Simulation summary

alpha-gallium sesquioxide, La dopant on a Ga site, neutral, La relaxed off-center by r2SCAN → distance from La to O (the 3 nearest O among the neighbors of La and of its starting site) 2.20 Å, stretching force constant between La and O (the 3 nearest O among the neighbors of La and of its starting site) 11.1 eV/Å², distance from La to O (the 4th to 6th nearest O among the neighbors of La and of its starting site) 2.53 Å, stretching force constant between La and O (the 4th to 6th nearest O among the neighbors of La and of its starting site) 2.1 eV/Å²